Simulation summary

## AlAs, Cr-on-Al substitution, charge state -1, 4 unpaired electrons
DFT (r2SCAN) results
on-site force constant of Cr (softest direction): 6.8 eV/Å²
on-site force constant of Cr (intermediate direction): 9.0 eV/Å²
on-site force constant of Cr (stiffest direction): 9.0 eV/Å²